DFT results

* Ni9Hf7Ti2 (Cm): PBEsol (remark: doubtful: the cell and its end members may not have kept one structure) E_mix (ref. NiTi and NiHf, both P31m) 13.58 meV per atom